Calculated properties

Crystal, System, Method, Remark, Total electron-impact ionization cross section at 10 eV [Å²], Total electron-impact ionization cross section at 12 eV [Å²], Total electron-impact ionization cross section at 15 eV [Å²], Total electron-impact ionization cross section at 20 eV [Å²], Total electron-impact ionization cross section at 30 eV [Å²], Total electron-impact ionization cross section at 50 eV [Å²]
gaseous RhI, name: rhodium monoiodide, binary-encounter-Bethe (BEB) theory on Hartree-Fock orbitals with an ωB97M-V threshold, not checked against measurements; its ionization threshold is unsure; Hartree-Fock's electronic state may differ from DFT's, 1.06, 2.50, 4.63, 7.36, 10.3, 11.9
gaseous RuI2(CO)2, name: dicarbonyldiiodoruthenium, binary-encounter-Bethe (BEB) theory on Hartree-Fock orbitals with an ωB97M-V threshold, not checked against measurements; Hartree-Fock's electronic state may differ from DFT's, 0.648, 2.37, 5.26, 9.30, 14.9, 18.8
gaseous Ge(vinyl)2, name: divinylgermanium, binary-encounter-Bethe (BEB) theory on Hartree-Fock orbitals with an ωB97M-V threshold, not checked against measurements, 0.489, 1.56, 3.36, 6.27, 10.3, 13.3
gaseous InF(OH), name: fluoro(hydroxo)indium, binary-encounter-Bethe (BEB) theory on Hartree-Fock orbitals with an ωB97M-V threshold, not checked against measurements, 0.0533, 0.219, 0.588, 1.71, 3.46, 5.45
gaseous SiH(NHtBu), name: (tert-butylamido)hydridosilicon, binary-encounter-Bethe (BEB) theory on Hartree-Fock orbitals with an ωB97M-V threshold, not checked against measurements, 0.519, 1.24, 2.73, 6.34, 11.6, 15.7
gaseous Mn(OAc)2, name: bis(acetato)manganese, binary-encounter-Bethe (BEB) theory on Hartree-Fock orbitals with an ωB97M-V threshold, not checked against measurements; Hartree-Fock's electronic state may differ from DFT's, 0.0176, 0.161, 0.928, 3.63, 8.78, 13.9
gaseous MgEt(NH2), name: amido(ethyl)magnesium, binary-encounter-Bethe (BEB) theory on Hartree-Fock orbitals with an ωB97M-V threshold, not checked against measurements, 0.369, 1.08, 2.41, 5.11, 8.61, 11.2
gaseous MgEtCl, name: chloro(ethyl)magnesium, binary-encounter-Bethe (BEB) theory on Hartree-Fock orbitals with an ωB97M-V threshold, not checked against measurements, 0.131, 0.547, 2.10, 5.04, 8.73, 11.4
gaseous GeEtCl, name: chloro(ethyl)germanium, binary-encounter-Bethe (BEB) theory on Hartree-Fock orbitals with an ωB97M-V threshold, not checked against measurements, 0.272, 0.733, 2.21, 5.11, 9.02, 11.9
gaseous GaOI, name: iodooxogallium, binary-encounter-Bethe (BEB) theory on Hartree-Fock orbitals with an ωB97M-V threshold, not checked against measurements, 0.0520, 0.511, 1.93, 4.13, 6.73, 8.76
gaseous SiCpH3, name: (cyclopentadienyl)silane, binary-encounter-Bethe (BEB) theory on Hartree-Fock orbitals with an ωB97M-V threshold, not checked against measurements, 0.326, 0.955, 2.44, 5.69, 10.6, 14.4
gaseous PI, name: phosphorus monoiodide, binary-encounter-Bethe (BEB) theory on Hartree-Fock orbitals with an ωB97M-V threshold, not checked against measurements, 0.380, 1.20, 3.02, 5.35, 7.89, 9.19
gaseous TiCl3(acac), name: (acetylacetonato)trichlorotitanium, binary-encounter-Bethe (BEB) theory on Hartree-Fock orbitals with an ωB97M-V threshold, not checked against measurements; Hartree-Fock's electronic state may differ from DFT's, 0.0454, 0.426, 2.56, 7.77, 15.8, 22.9
gaseous HfCl2(NMe2)2, name: dichlorobis(dimethylamido)hafnium, binary-encounter-Bethe (BEB) theory on Hartree-Fock orbitals with an ωB97M-V threshold, not checked against measurements; Hartree-Fock's electronic state may differ from DFT's, 0.253, 0.825, 3.05, 8.50, 16.5, 23.2
gaseous InH2Me, name: dihydrido(methyl)indium, binary-encounter-Bethe (BEB) theory on Hartree-Fock orbitals with an ωB97M-V threshold, not checked against measurements, 0.0267, 0.520, 1.42, 3.35, 5.71, 7.67
gaseous BBr, name: boron monobromide, binary-encounter-Bethe (BEB) theory on Hartree-Fock orbitals with an ωB97M-V threshold, not checked against measurements, 0.0104, 0.337, 1.24, 2.77, 4.59, 5.81
gaseous PtCp(OH), name: (cyclopentadienyl)(hydroxo)platinum, binary-encounter-Bethe (BEB) theory on Hartree-Fock orbitals with an ωB97M-V threshold, not checked against measurements; Hartree-Fock's electronic state may differ from DFT's, 0.362, 1.11, 2.84, 6.42, 11.9, 16.7
gaseous RhF(CO)3, name: tricarbonylfluororhodium, binary-encounter-Bethe (BEB) theory on Hartree-Fock orbitals with an ωB97M-V threshold, not checked against measurements; Hartree-Fock's electronic state may differ from DFT's, 0.0762, 0.309, 1.03, 2.80, 6.86, 11.0
gaseous IrCl2(NH2), name: amidodichloroiridium, binary-encounter-Bethe (BEB) theory on Hartree-Fock orbitals with an ωB97M-V threshold, not checked against measurements; Hartree-Fock's electronic state may differ from DFT's, 0.182, 0.659, 2.18, 5.35, 9.70, 13.3
gaseous SbH2Cl, name: chlorodihydridoantimony, binary-encounter-Bethe (BEB) theory on Hartree-Fock orbitals with an ωB97M-V threshold, not checked against measurements, 0.00859, 0.424, 1.71, 3.95, 6.67, 8.41
gaseous GeMe2F, name: fluorodimethylgermanium, binary-encounter-Bethe (BEB) theory on Hartree-Fock orbitals with an ωB97M-V threshold, not checked against measurements, 0.255, 0.545, 1.15, 3.14, 6.30, 9.01
gaseous ZnHEt, name: ethylhydridozinc, binary-encounter-Bethe (BEB) theory on Hartree-Fock orbitals with an ωB97M-V threshold, not checked against measurements, 0.0942, 0.432, 1.41, 3.41, 6.21, 8.50
gaseous Pt(CO)2, name: dicarbonylplatinum, binary-encounter-Bethe (BEB) theory on Hartree-Fock orbitals with an ωB97M-V threshold, not checked against measurements; Hartree-Fock's electronic state may differ from DFT's, 0.212, 0.819, 2.08, 4.00, 7.35, 10.3
gaseous MoCl4(PMe3), name: tetrachloro(trimethylphosphine)molybdenum, binary-encounter-Bethe (BEB) theory on Hartree-Fock orbitals with an ωB97M-V threshold, not checked against measurements; Hartree-Fock's electronic state may differ from DFT's, 0.384, 1.03, 3.52, 9.99, 19.1, 26.5